When Al2ZrO5 in Cmcm is calculated with r²SCAN, the volume is 11.1 Å^3/atom.

When a neutral Cs vacancy in intermetallic CsRb in #123 (32-atom supercell) is calculated with GGA-PBE, the average outward displacement of the defect's nearest neighbors is -0.105 Å and the maximum host-atom displacement is 0.289 Å.